Computed values

1. hydroxylated α-cristobalite SiO₂(101) (single silanols, 4.9 OH/nm²), band of the Si-O stretch of OH bonded to Si and Zr (one mode per cell) at the reacting site before the step Zr-O-H* + Hf(NMe2)4 → Zr-O-Hf(NMe2)3* + HNMe2 (earlier: ZrCl4 binds at O-H and loses Cl as HCl, then H2O replaces the grafted group's Cl with OH, releasing HCl (three times)), lateral cell size 1.6 nm²: PBEsol (remark: such values missed their lab check in r2SCAN+rVV10) harmonic wavenumber 831 cm-1
2. aqueous etch step in which HF₂⁻ breaks the Si-O bond of the Zr-silicate cluster SiF₃-OZr(OH)₃, extra explicit waters: 3, etchant: 1 M, mechanism: associative: LC-ωPBE-D3(BJ)/SMD//B3LYP-D4 (remark: this method missed its lab check; includes the metal's uptake of water; the metal may hold too few waters; forms with a further bridge, which can be much lower, were left out) Gibbs energy of the third intermediate relative to the separated reactants (adduct, 25 °C) -78.5 kJ/mol, Gibbs energy of the fourth transition state relative to the separated reactants (Si-O breaks, 25 °C) -19.6 kJ/mol, Gibbs energy of the product complex relative to the separated reactants (25 °C) -39.2 kJ/mol
3. molybdenum (100) (clean starting surface, added sulfur coverage 15.2 nm⁻²), recoil ejection of S from the surface, 0.79 nm² slab at 0 K, outermost S with 3 bonds to substrate Mo, launched at 6.365 eV along the outward normal, single run: r2SCAN molecular dynamics rise of the S (at 8.87 fs) 0.53 Å, rise of the S (at 19.84 fs) 1.05 Å, rise of the S (at 35.14 fs) 1.57 Å, rise of the S (at 56.75 fs) 2.07 Å, rise of the S (at 82.22 fs) 2.52 Å
4. amorphous-phase Ta₂O₅, reaction Ta-O + CH3OH → Ta-OCH3 + H-O of one molecule with one Ta-O bond, prior to adsorption, one representative bond of length 2.11 Å between the Ta to be attacked (bound to 6 O) and the leaving O (bound to 3 Ta, at 104° and 127° to the bond): r2SCAN+rVV10 (remark: a learned potential made the glass) Bader charge of the attacked Ta 2.95 e, Bader charge of the leaving O -1.26 e
5. amorphous In-Zn-O with In:Zn = 2:1, O atom (neighbours Zn at 1.93 Å (which has 4 O), Zn at 2.02 Å (4 O), Zn at 2.06 Å (4 O), In at 2.14 Å (5 O)), undefected host, quenched structure no. 8: LAK ΔSCF on r2SCAN geometries (remark: not checked against measurements; a learned potential made the glass) core-level O 1s binding-energy shift (relative to its element's mean in the defect-free film) 0.44 eV
6. Al(N(CH₃)₂)2(a) + ZrBr₄(a) → Al(N(CH₃)₂)2Br(a) + ZrBr₃(a) on Al-terminated D023-ZrAl₃ (110): optB88-vdW//rev-vdW-DF2 (remark: the same calculation in rev-vdW-DF2 missed its lab check) activation barrier from the separately adsorbed reactants 0.56 eV
7. amorphous Ga-Zn-O with Ga:Zn = 5:1, O atom (bonded to 3 Ga; 2.40 Å from the defect) at an O vacancy (charge +2; the missing O was bonded to 3 Ga; nearest metals Ga at 1.9 Å, Ga at 2.6 Å, Ga at 2.8 Å, Ga at 3.0 Å and Ga at 3.0 Å): LAK on r2SCAN geometries (remark: such values missed their lab check; a learned potential made the glass; includes a lasting rearrangement of the glass) quadrupole coupling C_Q of ¹⁷O 3.58 MHz
8. one F atom replacing one O atom in amorphous In-Ga oxide (In:Ga atomic ratio 1:5), O site originally coordinated by three Ga at 1.91, 2.06 and 2.07 Å and one In at 2.33 Å: DD-PBE0 (remark: a learned potential made the glass; not checked against measurements; one site in one model) Fermi level, counted upwards from the conduction band minimum, at which the ion takes two electrons and parts into a neutral O vacancy and a distant ion (charge +1) 0.09 eV
9. Si-I, In_Si–Au_Si pair, charge +1, spin 1/2, about Cs symmetry, nucleus: Si with 3 Si at 2.33 to 2.35 Å and 1 In at 2.54 Å, 6.27 Å from the atom with the most spin: r2SCAN on HSE06 geometries (remark: the isotropic part lacks core polarization) isotropic ²⁹Si hyperfine coupling a -16.7 MHz, axial ²⁹Si hyperfine coupling b (A∥ = a + 2b) -7.00 MHz
10. cubic Sc₂O₃ [Ia3̄], point defect Zr_Sc, Sc site with 6 O ligands, mean bond length 2.12 Å, net spin moment 0 μB when the charge is +1 and 1 μB when it is 0: HISS (remark: one charge is never the lowest (negative U)) mass-weighted displacement ΔQ between the charge states (+1/0) 2.41 amu^½ Å, largest displacement of an atom between the charge states (+1/0) 0.17 Å
11. bare β-Si3N4(0001), reaction WF5* → WF4* + F* (further dissociation; following WF6 → WF5* + F*; the grafted W is bonded to three N of the surface), 1.50 nm² cell: r2SCAN+rVV10 (remark: the starting surface has a lower form) length of the new F-Si bond in the product 1.58 Å
12. amorphous indium gallium zinc oxide with an atomic ratio of In:Ga:Zn = 3:1:2, O atom (bonded to 2 In and 2 Zn; 2.72 Å from the defect) at an O vacancy with one H 3.6 Å away (charge -1; as H on metal; the missing O was bonded to 3 In and 1 Ga; the metals nearest to the vacant site are Zn at 1.5 Å, Ga at 1.6 Å, In at 2.5 Å, Zn at 2.8 Å and Zn at 3.5 Å): LAK on r2SCAN geometries (remark: such values missed their lab check; a learned potential made the glass; it may ionize in a larger cell; metals trap two of the electrons, and in HSE06 such forms are almost never as stable as charge +1) quadrupole coupling C_Q of ¹⁷O 1.31 MHz
13. H₂O₂* → OOH* + H* on Rh(111) precovered with 6.0 Cl/nm², simulation cell of 1.01 nm² in the surface plane: RPBE//rev-vdW-DF2 (remark: an adsorbed state may be short-lived) activation barrier from the adsorbed reactant 0.85 eV, reverse activation barrier from the separately adsorbed products 0.34 eV
14. the reactant complex of the gas-phase abstraction Zn(CH3)2 + Cl → Zn(CH2)(CH3) + HCl, doublet: PBE0-D3(BJ)//ωB97X-D3(BJ) (remark: not checked against measurements) enthalpy at 298 K relative to the separated reactants -171.6 kJ/mol
15. gaseous BMe(NH2)2, name: diamino(methyl)borane: G0W0@ωB97X-D3(BJ)//ωB97X-D3(BJ) (remark: not checked against measurements) binding energy of occupied level 9 (counted from the highest, with levels of like energy grouped) 22.3 eV, binding energy of occupied level 10 (counted from the highest, with levels of like energy grouped) 26.5 eV, binding energy of occupied level 11 (counted from the highest, with levels of like energy grouped) 27.3 eV
16. α-As2Te3 [C2/m], Ir on As's site, on the 4i site with 6 Te neighbours at a mean 2.87 Å, with the pure elements as reservoirs: r2SCAN+rVV10 with HSE06 band edges (remark: a lower state may be missing; not checked against measurements) formation energy with Fermi level in mid gap -0.81 eV, most stable charge with Fermi level in mid gap 0.00 e
17. rutile TiO2 [P42/mnm], Au on Ti's site, net spin 1 μB at charge 0 and 0 μB at charge -1, in a metastable form at charge 0 and -1: r2SCAN + one-dimensional multiphonon theory with HSE06 coupling (remark: one charge is never the lowest (negative U); depends on the cell's size; the host also self-traps holes; a lower state was found; other routes probably dominate; depends on where the coupling is taken; such values missed their lab check badly, and real capture can be far faster) direct multiphonon capture cross-section at 300 K (hole capture at charge -1) 1.7e-20 cm²
18. gas-phase protolysis Ni(EtCp)2 + HI → Ni(EtCp)I + EtCpH, EtCpH: 1-ethylcyclopentadiene: PW6B95-D3(BJ)//ωB97X-D3(BJ) (remark: the same calculation in ωB97M-V missed its lab check on transition metals' reaction enthalpies) reaction enthalpy at 298 K -13.3 kJ/mol
19. Si(CH₃)₃–NHSiH₃ + H2O (aqueous Si–N cleavage assisted by NH₃, SiCN cluster model), 3 additional explicit waters, etchant concentration 1 mol/L, direct mechanism with no adduct formation, alternative to the lowest-energy path located: r2SCAN-D4/SMD//B3LYP-D4 (remark: this method missed its lab check; ωB97M-V's Si-N barriers are far below those from measured etch rates) Gibbs energy barrier at 25 °C (largest rise from the reactants or any minimum reached first) 113.0 kJ/mol
20. AlN(0001̄)-(2×2)-Al_ad, clean surface, reaction GaH(g) → GaH* (adsorption of a growth species), 1.00 nm² slab cell: RPBE//r2SCAN+rVV10 (remark: not checked against measurements; a bond of the slab itself opens) adsorption energy (negative if bound) -1.66 eV
21. ferroelectric t-PbZr₀.₅Ti₀.₅O₃(001) (P4mm) between (001)-oriented rhodium plates with no voltage across them, 17 cation planes, PbO-ended, ordered alloy, face-centred cubic Rh adopting the film's in-plane lattice, monodomain: r2SCAN+rVV10 (remark: the same calculation in HSE06 missed its lab check; the electrode is strained by up to 6.0%; an interface reacted) electron barrier (interface that the polarization points away from) 1.19 eV, electron barrier (interface that the polarization points toward) 1.27 eV, hole barrier (interface that the polarization points away from) 1.61 eV, hole barrier (interface that the polarization points toward) 1.53 eV
22. Ti diffusion along the Σ11 (113)[1-10] symmetric tilt grain boundary in fcc Cu: PBEsol (remark: the same calculation in r2SCAN missed its lab check) activation energy including any defect formation (along [1-10]) 1.46 eV, activation energy including any defect formation (along [33-2]) 1.82 eV, activation energy in the easiest direction minus the bulk's -0.51 eV, activation energy in the easiest direction minus the bulk's, plus the segregation energy -0.69 eV
23. polar Pca2_1 Hf₀.₅Zr₀.₅O₂(001) slab between the (110) faces of two molybdenum electrodes shorted together, 8 cation planes thick, ordered alloy, bcc Mo strained to fit the film, abrupt single-domain model, polarization relative to cubic fluorite, Nb replacing the metal in the top electrode's first plane: LDA on r2SCAN+rVV10 geometries (remark: not checked against measurements; such voltages were far off in lab checks, mostly with the wrong sign) built-in voltage (top electron barrier minus bottom, at zero displacement field) -0.42 V
24. clean aluminum (111) surface, ordered monolayer of the phosphonic acid C4H11O3P (R-PO(OH)2 → RPO3H* + ½ H2, R = butyl), 2-molecule cell, 4.15 molecules/nm²: optB88-vdW on rev-vdW-DF2 geometries (remark: this kind of calculation missed its lab check; such changes were mostly too negative; noisy by about 0.05 eV; a thicker slab binds a little more weakly) change in work function on coating -1.73 eV
25. (0001)-oriented α-Al₂O₃ with its surface hydroxylated to 15.3 bridging OH per nm², C atom (in a molecule with no bond to the surface; bonded to O and Co; one of 2 alike) of intact adsorbed CoCp(CO)2, surface coverage 0.73 nm⁻²: r2SCAN on r2SCAN+rVV10 geometries (remark: less sure, as electrons probably drifted into a level that the hole pulls down) Bader charge of C (with the core hole, counting its charge) 0.38 e, adsorbate's gain of Bader electrons with the core hole (which overstates the charge transfer) 0.08
26. zircon-type ZrSiO₄, N_O–F_O pair, charge -1, spin 1/2, about Cs symmetry, nucleus: F with 1 Si at 1.67 Å and 2 Zr at 2.26 to 2.57 Å, part of the defect, 2.26 Å from the atom with the most spin: r2SCAN on HSE06 geometries (remark: this charge is never the stable one; in a test radical the isotropic part was over 25% off the all-electron value) isotropic ¹⁹F hyperfine coupling a 12.2 MHz, axial ¹⁹F hyperfine coupling b (A∥ = a + 2b) 14.5 MHz
27. the reaction Ru(acac)2(CO)2* → Ru(acac)2(CO)* + CO* on Ru(0001) precovered with 7.5 O per nm², 1.59 nm² cell, acac: acetylacetonate: r2SCAN+rVV10//rev-vdW-DF2 (remark: the same calculation in rev-vdW-DF2 missed its lab check on clean surfaces' barriers; any barrier to entering the layer is left out) energy of the transition state relative to the gas-phase reactant -2.25 eV
28. antiparallel CdI₂-type ZnCl₂ bilayer along the AbC AcB → AbC BaC sliding path, bottom-up stacking notation, uppercase anions: r2SCAN+rVV10 lattice constant (fixed at the lone layer's) 3.526 Å
29. monoclinic HfO2 [P21/c], Sn on Hf's site next to interstitial N, charge 0, spin 1/2, about C1 symmetry, nucleus: O with 3 Hf at 2.09 to 2.18 Å, 2.59 Å from the atom with the most spin: r2SCAN on HSE06 geometries quadrupole coupling eQVzz/h of ¹⁷O 1.50 MHz, net spin on the atom (in its Voronoi cell) 0.027 electrons
30. nitrided SiO₂ on Si₀.₇₅Ge₀.₂₅(110) strained to silicon, N dangling bond (backed by two Si) (charge 0; spin moment 1 μB; 0.2 Å into the Si0.75Ge0.25 from the interface; nearest its centre are N at 0.0 Å, Si at 1.7 Å and Si at 1.7 Å) in a stack: PBEsol on HSE06 geometries (remark: atoms' shifts narrowly missed their lab check; one small model of the interface; the defect has rebonded away from its first site) initial-state O 1s binding-energy shift caused by the defect (one atom 2.8 Å from the defect's centre, the higher in value of 2 sorts there) 0.26 eV, initial-state Si 2p binding-energy shift caused by the defect (one atom 2.9 Å from the defect's centre) -0.19 eV, initial-state Si 2p binding-energy shift caused by the defect (one atom 3.4 Å from the defect's centre) -0.03 eV, initial-state Si 2p binding-energy shift caused by the defect (one atom 3.5 Å from the defect's centre) -0.11 eV, initial-state O 1s binding-energy shift caused by the defect (one atom 3.6 Å from the defect's centre) 0.15 eV, initial-state Si 2p binding-energy shift caused by the defect (one atom 3.7 Å from the defect's centre) 0.29 eV
31. (111) facet of CdF₂, reaction Cd(acac)* + F* + Hacac(g) → Cd(acac)2* + HF(g) at a top Cd atom (originally bonded to 7 F), lateral cell area of 1.50 nm²: RPBE//r2SCAN+rVV10 (remark: not checked against measurements) reaction energy of the ligand's uptake 1.02 eV
32. cubic ZnSe, point defect Ba_Zn: HSE06 distance from the Ba atom to its nearest neighbour, Se (charge +2) 3.11 Å, displacement of the Ba atom from the lattice site (charge +2) 1.20 Å, distance from the Ba atom to its nearest neighbour, Se (charge +1) 2.94 Å, displacement of the Ba atom from the lattice site (charge +1) 1.03 Å, distance from the Ba atom to its nearest neighbour, Se (charge 0) 2.89 Å, displacement of the Ba atom from the lattice site (charge 0) 1.00 Å